Calculations on ordered Ge$_{0.5}$Si$_{0.5}$O$_{2}$ in #4 (+1.5% strain applied along the [100] axis) with PBEsol yield an energy relative to the unstrained cell of 0.273 meV/atom and a uniaxial stress, positive in tension of 0.718 GPa.

With PET-OMat-S (machine-learned potential), we obtain for LiAsCr$_{4}$O$_{8}$ in #119 ((001)-plane biaxial strain: +0.5%) (remark: doubtful) an energy relative to the unstrained cell of 0.393 meV/atom and a mean in-plane stress, positive in tension of 1.075 GPa.

With PET-OMat-S+D3(BJ) (machine-learned potential), we obtain for ScGaIn$_{2}$O$_{6}$ in #146 (under +1.8% shear between [11$\bar{2}$0] and [0001]) an energy relative to the unstrained cell of 0.848 meV/atom and a shear stress of 1.220 GPa.

Calculations on collapsed tetragonal CaFe$_{2}$As$_{2}$ ((110)-plane biaxial strain: -0.8%) with PET-OMat-S (machine-learned potential) yield an energy relative to the unstrained cell of 1.060 meV/atom and a mean in-plane stress, positive in tension of -1.325 GPa.

With CHGNet 0.3.0+D3(BJ) (machine-learned potential), we obtain for ordered Mg$_{0.375}$Zn$_{0.625}$O in #44 ((010)-plane biaxial strain: -0.75%) an energy relative to the unstrained cell of 0.718 meV/atom and a mean in-plane stress, positive in tension of -1.196 GPa.

With PBEsol, we obtain for In$_{7}$PAs$_{6}$ in #146 ((11$\bar{2}$0)-plane biaxial strain: +3%) an energy relative to the unstrained cell of 15.55 meV/atom and a mean in-plane stress, positive in tension of 2.943 GPa.

With GFN1-xTB (tight binding), we obtain for ordered AlP$_{0.25}$As$_{0.5}$Sb$_{0.25}$ in #160 (-0.5% strain applied along the [0001] axis) an energy relative to the unstrained cell of 0.182 meV/atom and a uniaxial stress, positive in tension of -0.523 GPa.

Calculations on HfMoSi in #62 (ε$_{biax}$ = +4.5% in the (001) plane, all other strains zero) with SevenNet-l3i5 (machine-learned potential) yield an energy relative to the unstrained cell of 64.12 meV/atom and a mean in-plane stress, positive in tension of 12.26 GPa.